Calculated properties

1. Cd2CuInSe4 (I-42m, no. 121): r²SCAN+rVV10 electron DOS mass 0.05 m_e, electron effective mass in the lightest direction 0.06 m_e, largest principal value of the conduction-band effective mass tensor 0.06 m_e, splitting between the lowest and next conduction bands at the conduction band minimum 2.20 eV, hole DOS mass 1.60 m_e, lowest hole effective mass in any crystal direction 0.92 m_e
2. I4MgSc2Te2 (C2/m, no. 12): r²SCAN+rVV10 electron DOS mass 2.05 m_e, electron effective mass in the lightest direction 0.36 m_e, largest principal value of the conduction-band effective mass tensor 27.71 m_e, splitting between the lowest and next conduction bands at the conduction band minimum 0.35 eV, hole DOS mass 1.28 m_e, lowest hole effective mass in any crystal direction 0.24 m_e
3. MgIn2S4 (Imma): r²SCAN+rVV10 electron DOS mass 0.17 m_e, electron effective mass in the lightest direction 0.15 m_e, largest principal value of the conduction-band effective mass tensor 0.20 m_e, splitting between the lowest and next conduction bands at the conduction band minimum 0.49 eV, hole DOS mass 8.98 m_e, lowest hole effective mass in any crystal direction 1.21 m_e
4. thallium(I) orthoborate (Tl3BO3) (P6_3/m, no. 176): r²SCAN electron DOS mass 0.39 m_e, electron effective mass in the lightest direction 0.35 m_e, largest principal value of the conduction-band effective mass tensor 0.49 m_e, splitting between the lowest and next conduction bands at the conduction band minimum 0.25 eV, hole DOS mass 2.63 m_e, lowest hole effective mass in any crystal direction 1.22 m_e
5. Br6HgPb2 (C2/m, no. 12): r²SCAN electron DOS mass 4.62 m_e, electron effective mass in the lightest direction 1.18 m_e, largest principal value of the conduction-band effective mass tensor 6.53 m_e, splitting between the lowest and next conduction bands at the conduction band minimum 1.47 eV, hole DOS mass 2.85 m_e, lowest hole effective mass in any crystal direction 1.30 m_e
6. ordered SrCd0.5Zn1.5P2 (Pm, no. 6): r²SCAN electron DOS mass 0.56 m_e, electron effective mass in the lightest direction 0.15 m_e, largest principal value of the conduction-band effective mass tensor 3.53 m_e, splitting between the lowest and next conduction bands at the conduction band minimum 0.22 eV, hole DOS mass 0.57 m_e, lowest hole effective mass in any crystal direction 0.28 m_e
7. Hg2IInSe3 (P1, no. 1): r²SCAN+rVV10 electron DOS mass 0.16 m_e, electron effective mass in the lightest direction 0.15 m_e, largest principal value of the conduction-band effective mass tensor 0.20 m_e, splitting between the lowest and next conduction bands at the conduction band minimum 1.50 eV, hole DOS mass 1.53 m_e, lowest hole effective mass in any crystal direction 0.30 m_e
8. Br2NbS2 (C2/m, no. 12): r²SCAN+rVV10 electron DOS mass 1.34 m_e, electron effective mass in the lightest direction 0.79 m_e, largest principal value of the conduction-band effective mass tensor 2.78 m_e, splitting between the lowest and next conduction bands at the conduction band minimum 0.65 eV, hole DOS mass 4.84 m_e, lowest hole effective mass in any crystal direction 1.35 m_e
9. ordered Mg0.5Cd0.5Cl2 (R-3m, no. 166): r²SCAN electron DOS mass 0.57 m_e, electron effective mass in the lightest direction 0.46 m_e, largest principal value of the conduction-band effective mass tensor 1.02 m_e, splitting between the lowest and next conduction bands at the conduction band minimum 2.04 eV, hole density-of-states effective mass (r2SCAN) 9.22 m_e, lowest hole effective mass in any crystal direction 4.22 m_e
10. ordered SrMg1.2Hg0.8P2 (C2/m, no. 12): r²SCAN electron DOS mass 1.02 m_e, electron effective mass in the lightest direction 0.33 m_e, largest principal value of the conduction-band effective mass tensor 1.06 m_e, splitting between the lowest and next conduction bands at the conduction band minimum 0.47 eV, hole DOS mass 0.84 m_e, lowest hole effective mass in any crystal direction 0.38 m_e
11. InOI (Pmmn): r²SCAN electron DOS mass 0.23 m_e, electron effective mass in the lightest direction 0.20 m_e, largest principal value of the conduction-band effective mass tensor 0.29 m_e, splitting between the lowest and next conduction bands at the conduction band minimum 2.23 eV, hole DOS mass 3.58 m_e, lowest hole effective mass in any crystal direction 0.39 m_e
12. Ba3V2O8 (R-3m): r²SCAN electron DOS mass 5.15 m_e, electron effective mass in the lightest direction 2.18 m_e, largest principal value of the conduction-band effective mass tensor 2.92 m_e, splitting between the lowest and next conduction bands at the conduction band minimum 0.36 eV, hole DOS mass 5.61 m_e, lowest hole effective mass in any crystal direction 2.21 m_e
13. Al2HgS4 (I-4, no. 82): r²SCAN electron DOS mass 0.29 m_e, electron effective mass in the lightest direction 0.25 m_e, largest principal value of the conduction-band effective mass tensor 0.44 m_e, splitting between the lowest and next conduction bands at the conduction band minimum 1.53 eV, hole DOS mass 6.56 m_e, lowest hole effective mass in any crystal direction 2.28 m_e
14. Ge4HBr3·2H2O (P1, no. 1): r²SCAN+rVV10 electron DOS mass 0.39 m_e, electron effective mass in the lightest direction 0.06 m_e, splitting between the lowest and next conduction bands at the conduction band minimum 0.87 eV, hole DOS mass 0.87 m_e, lowest hole effective mass in any crystal direction 0.14 m_e, hole effective mass in the heaviest direction 14.23 m_e
15. silver chromium diselenide (AgCrSe2) (R3m, no. 160): r²SCAN electron DOS mass 1.70 m_e, electron effective mass in the lightest direction 0.44 m_e, largest principal value of the conduction-band effective mass tensor 0.86 m_e, splitting between the lowest and next conduction bands at the conduction band minimum 0.99 eV, hole DOS mass 1.44 m_e, lowest hole effective mass in any crystal direction 0.91 m_e
16. Ag3GaI2Te2 (P-4m2, no. 115): r²SCAN+rVV10 electron DOS mass 0.15 m_e, electron effective mass in the lightest direction 0.14 m_e, largest principal value of the conduction-band effective mass tensor 0.23 m_e, splitting between the lowest and next conduction bands at the conduction band minimum 1.41 eV, hole DOS mass 1.93 m_e, lowest hole effective mass in any crystal direction 0.71 m_e
17. LuI2Br (C2/m): r²SCAN+rVV10 electron DOS mass 2.17 m_e, electron effective mass in the lightest direction 0.76 m_e, largest principal value of the conduction-band effective mass tensor 1.69 m_e, splitting between the lowest and next conduction bands at the conduction band minimum 0.43 eV, hole DOS mass 1.10 m_e, lowest hole effective mass in any crystal direction 0.56 m_e
18. vacancy-ordered double perovskite Br6HfRb2: r²SCAN+rVV10 electron DOS mass 7.51 m_e, electron effective mass in the lightest direction 1.63 m_e, largest principal value of the conduction-band effective mass tensor 1.67 m_e, hole DOS mass 5.71 m_e, lowest hole effective mass in any crystal direction 1.43 m_e, hole effective mass in the heaviest direction 1.52 m_e
19. Mg4RbSb3 (P4/mmm, no. 123): r²SCAN+rVV10 electron DOS mass 0.39 m_e, electron effective mass in the lightest direction 0.33 m_e, largest principal value of the conduction-band effective mass tensor 0.59 m_e, splitting between the lowest and next conduction bands at the conduction band minimum 0.93 eV, hole DOS mass 1.60 m_e, lowest hole effective mass in any crystal direction 0.37 m_e
20. BiI2Sb (C2/m, no. 12): r²SCAN+rVV10 electron DOS mass 0.45 m_e, electron effective mass in the lightest direction 0.13 m_e, largest principal value of the conduction-band effective mass tensor 2.48 m_e, splitting between the lowest and next conduction bands at the conduction band minimum 0.64 eV, hole DOS mass 0.53 m_e, lowest hole effective mass in any crystal direction 0.44 m_e
21. wurtz-stannite CdGeLi2O4: r²SCAN electron DOS mass 0.37 m_e, electron effective mass in the lightest direction 0.33 m_e, largest principal value of the conduction-band effective mass tensor 0.41 m_e, splitting between the lowest and next conduction bands at the conduction band minimum 2.79 eV, hole DOS mass 6.57 m_e, lowest hole effective mass in any crystal direction 1.17 m_e
22. scandium oxyiodide (ScOI) (Pmmn, no. 59): r²SCAN+D4 electron DOS mass 2.74 m_e, minimum energy separation to the next conduction band for states near the CBM 0.66 eV, electron effective mass in the lightest direction 0.74 m_e, splitting between the lowest and next conduction bands at the conduction band minimum 0.73 eV, hole DOS mass 3.75 m_e, smallest energy separation to the next band among states near the valence band maximum 0.00 eV
23. BiCl3 (P-31c): r²SCAN+D4 electron DOS mass 1.08 m_e, minimum energy separation to the next conduction band for states near the CBM 0.00 eV, electron effective mass in the lightest direction 0.41 m_e, largest principal value of the conduction-band effective mass tensor 0.74 m_e, splitting between the lowest and next conduction bands at the conduction band minimum 0.00 eV, hole DOS mass 0.59 m_e
24. CuFeSe2 (I-42d): r²SCAN electron DOS mass 2.14 m_e, electron effective mass in the lightest direction 1.72 m_e, largest principal value of the conduction-band effective mass tensor 1.97 m_e, splitting between the lowest and next conduction bands at the conduction band minimum 0.17 eV, hole DOS mass 1.37 m_e, lowest hole effective mass in any crystal direction 0.67 m_e